First-principles data

compound, symmetry, system, method, remark, result
gas-phase DI channel e⁻ + SiFI → 2e⁻ + SiI⁺ + F, -, -, r2SCAN-D4//ωB97X-D3(BJ), not checked against measurements, thermochemical threshold Eth(0 K) 13.40 eV
dissociative electron attachment to gas-phase Si2H5Cl yielding SiH3SiHCl⁻ + H, -, parent molecule: chlorodisilane, ωB97M-V//ωB97X-D3(BJ), not checked against measurements, thermochemical threshold Eth(0 K) 1.55 eV
amorphous silicon oxycarbide with 9% C and no H (modelled as Si42C10O64), -, "reaction Si-C + H2 → Si-H + H-C of one molecule with one Si-C bond, at one 2.05 Å bond picked for a low transition state, with the attacked Si bonded to 2 O and 2 C, and the leaving C to 4 Si at angles of 100°, 101° and 113° to the bond", PBE0-D3(BJ) on r2SCAN+rVV10 geometries, not checked against measurements; the glass is a bond-switching model, pre-reaction complex (PRC) formation energy from the free gas molecule and the empty glass host -0.14 eV
isolated neutral V–Re diatomic system, -, "lowest state found, V(r)/(Z_1Z_2e²/4πε_0r)", scalar-relativistic r2SCAN, "not checked against measurements; r2SCAN's free V atom has a configuration that isn't the lowest in CCSD(T); lacks spin-orbit coupling, which matters here", screening function χ at an internuclear separation of 1 Å 0.00493; screening function χ at an internuclear separation of 1.1 Å 0.00311; screening function χ at an internuclear separation of 1.2 Å 0.00187; screening function χ at an internuclear separation of 1.3 Å 0.00104; screening function χ at an internuclear separation of 1.4 Å 0.000487; screening function χ at an internuclear separation of 1.5 Å 0.000142
O vacancy near the a-Al2O3/c-In2O3(001) (bixbyite) interface, -, located in bixbyite-type In2O3 at a distance of 4.7 Å from interface 1, TASK, one site in one model; shallow levels aren't counted, ground-state defect charge q for εF at the valence-band maximum of In2O3 (bixbyite) 2 e; thermodynamically stable charge state q at EF = Ec of bixbyite In2O3 0.00 e
the reaction MoO2(acac)2(g) → Mo(s) + 2 C2H2(g) + 6 CO(g) + 5 H2(g), -, acac: acetylacetonate, ωB97M-V with measured sublimation enthalpies, this method missed its lab check, ΔH(298 K) of reaction 10.43 eV
"hydroxylated m-HfO2(-111), OH_t = 2.3 nm⁻² and OH_br = 2.3 nm⁻² (t = terminal, br = bridging)", -, "reaction O-H* + Si(nPr)Cl3 → O-Si(nPr)Cl2* + HCl (first ligand exchange), surface cell area 1.31 nm²", HSE06-D3(BJ)//r2SCAN+rVV10, not checked against measurements; that state lies past the path's highest saddle, "energy of adsorption before reaction, with negative values for bound states -1.59 eV"
bare Cu(111) slab, -, "reaction [CH3S]* + Hf(NMe2)4 → NMe2* + [CH3S]Hf(NMe2)3 (Hf(NMe2)4 = tetrakis(dimethylamido)hafnium) at a full inhibitor layer of methanethiol (bound by MeSH → CH3S* + ½ H2; 6.1 per nm²), surface cell area 1.48 nm², p = 10 Pa", transition-state theory on r2SCAN+rVV10, not checked against measurements; a lower path may exist; an unconfirmed saddle; with estimated vibrations, "log10 of the first-order pre-exponential factor for reaction of the adsorbed species in s⁻¹ at 250 °C 9.9; log10 of the first-order rate constant for reaction of the adsorbed species, in s⁻¹, at 250 °C -11.4"
"α-cristobalite SiO2(101), θ(F) = 4.9 nm⁻²", -, "reaction Si* + F* + Ga(NMe2)3(g) → Si(NMe2)* + GaF(NMe2)2(g) at a top Si atom (originally bonded to 3 O and 1 F), surface unit cell of 1.63 nm²", RPBE//r2SCAN+rVV10, not checked against measurements, reaction energy of the ligand uptake step 0.08 eV
clean RuAl(110) slab, -, "Br atom (bonded to Si, and to Ru of the surface; one of 2 alike) of intact adsorbed SiBr4, surface coverage 1.00 nm⁻²", PBEsol ΔSCF on r2SCAN+rVV10 geometries, "its lab check passed, but had no case like this; at best metastable, as a reacted form is lower", "Br 3d5/2 binding energy (referenced to the Fermi level, calibrated to one measured line) 70.38 eV"
isolated neutral Ne–Nb diatomic system, -, "lowest state found, V(r)/(Z_1Z_2e²/4πε_0r)", scalar-relativistic r2SCAN, not checked against measurements, screening function χ at an internuclear separation of 1.8 Å 0.000608; screening function χ at an internuclear separation of 2 Å 0.000242; screening function χ at an internuclear separation of 2.2 Å 9.18e-05; screening function χ at an internuclear separation of 2.4 Å 3.46e-05; screening function χ at an internuclear separation of 2.6 Å 1.3e-05
isolated Ru adatom on Ag(111) at an A step (square microfacet), -, -, r2SCAN+rVV10, "this method missed its lab check on metal adatoms; one such structure, met by chance", free-atom-referenced adsorption energy once the atom has entered or restructured the surface -3.960 eV
beta-Si3N4, P63/m, "H-Mg pair (H(i)–Mg(Si)), charge 0, spin 1/2, about Cs symmetry, nucleus: Si with 4 N at 1.73 to 1.74 Å, 3.33 Å from the atom with the most spin, mean of 2 alike", DFT-HSE06, the isotropic part lacks core polarization, ²⁹Si isotropic hyperfine coupling constant 3.73 MHz; anisotropic HF interaction constant b for ²⁹Si (defined by A∥ = a + 2b) -0.60 MHz
isolated neutral Zn–Lu diatomic system, -, "lowest-lying state found, unrestricted orbitals", scalar-relativistic ωB97M-V, unlike r2SCAN's, number of excess majority-spin electrons at a distance of 0.4 Å 1; number of excess majority-spin electrons at a distance of 2 Å 1
Al atom adsorbed on Ca-terminated C15-Al2Ca(100), -, "unreconstructed surface, lowest-energy termination", RPBE + transition-state theory with r2SCAN vibrations, the same calculation in r2SCAN missed its lab check on pure metals' adatoms; this ideal face wouldn't be stable in equilibrium, defect diffusion coefficient at 300 °C along the faster of two perpendicular surface axes (log10 of the value in cm²/s) -7.3; log10 of the surface mass-transfer diffusivity δD in cm³/s at 100 °C along the faster-diffusing of two orthogonal surface axes of a stoichiometric crystal -22.7; log10 of the surface mass-transfer diffusivity δD in cm³/s at 300 °C along the faster-diffusing of two orthogonal surface axes of a stoichiometric crystal -18.2; log10 of the surface mass-transfer diffusivity δD in cm³/s at 400 °C along the faster-diffusing of two orthogonal surface axes of a stoichiometric crystal -16.9
oxidative attack of H2O2 on the Ge–Si bond of the GeH(OH)2–SiH3 cluster model of SiGe in water, -, "3 additional explicit water molecules, 1 M etchant, stepwise oxidation", ωB97M-V/C-PCM//B3LYP-D4, this method missed its lab check; ωB97M-V's barriers for Ge and SiGe are far above those from measured etch rates, "activation free energy at 25 °C (largest rise from the reactants or any earlier minimum) 86.6 kJ mol⁻¹; log₁₀(k_TST/s⁻¹) per bond (25 °C, [etchant] = 1 M) -2.4"